{"formula": "platinum", "sg": "Fm-3m", "case": "P solute substituting for Pt at the 60° dislocation with Burgers vector 1/2⟨110⟩, Burgers vector 1/2⟨110⟩, line along ⟨110⟩, glide plane (111), one defect per 8.3 Å of line", "xc": "DFT (PBEsol)", "nearest-neighbor distance of P in the bulk [Å]": 2.33, "Löwdin charge of P in the bulk [e]": -0.09}